Computed values

Within GW (G0W0 from PBE), hafnium zirconium titanium oxide (HfZr₂TiO₈) (space group C222, orthorhombic) (-2% biaxial strain in the (001) plane) is found to have a calculated direct gap Eg,dir of 4.715 eV.